At the Tersoff (force field) level, zincite (ZnO) (+2.25% [0001] uniaxial strain, lateral dimensions fixed) shows a total energy per atom referenced to zero strain of 4.043 meV atom⁻¹ and a σ (uniaxial, tension positive) of 4.860 GPa.

According to r2SCAN, Al3 Pt1 Rh1 Ru1 (P4mm) has a formation energy of -1.0 eV atom⁻¹.